Compound; Symmetry; Theory; Bulk modulus [GPa]
CaCu2SiSeS3; Cm; r2SCAN; 66
SbSeS5; P1; r2SCAN+rVV10; 9